Calculated properties

| Crystal | Case | Method | Remark | Vertical ionization potential [eV] | Ionization energy (adiabatic) [eV] |
|---|---|---|---|---|---|
| gaseous CrOF2 | name: difluorooxochromium | CCSD(T)//ωB97X-D3(BJ) | not checked against measurements; spin-contaminated | 11.75 | 11.21 |